First-principles data

Pt3Ni5 (R-3m, No. 166), pressurized to 2.5 GPa by r2SCAN => average DOS within approximately ±0.2 eV of the Fermi level 0.895 states/eV per atom, spin polarization near the Fermi level -63.26 %, largest atomic spin magnetic moment 0.984 μB
PtPd2Tl (P4/mmm), +1.6% biaxial strain in the (001) plane by WC => average DOS within approximately ±0.2 eV of the Fermi level 0.826 states/eV per atom, mean carrier speed at the Fermi energy 3.393 10⁵ m/s
B2 IrAl (Pm-3m), +1.5% uniaxial strain along [001] by WC (remark: doubtful: the average over energy may be far from the value at the Fermi level itself, and can even change the other way) => average DOS within approximately ±0.2 eV of the Fermi level 0.334 states/eV per atom
ReRu3 (P63/mmc) by MS1 (remark: doubtful) => average DOS within approximately ±0.2 eV of the Fermi level 0.600 states/eV per atom